We ran RPBE + transition-state theory with a kT/h prefactor on an N dangling bond (backed by two Si) near the interface of Si4O5N2 on Si(001) (4.6 Å into the amorphous Si4O5N2 from interface 2, total charge 0, reaction: N-H + H′2 → N-H′ + HH′) (remark: one path at one site in one model; the reactants have a lower arrangement; not checked against measurements) and found that its log10(k_forward [s⁻¹]), ZPE included, at 125 °C is -23.4 and its log10(k_forward [s⁻¹]), ZPE included, at 400 °C is -8.3.